Compound & Symmetry & Method & Conduction-band effective mass [m0] \\
\hline
orthorhombic YTeCl & Pmmn & r2SCAN meta-GGA & 1.12 \\
Li2Tl2SiS4 & C222 & r2SCAN meta-GGA & 0.65 \\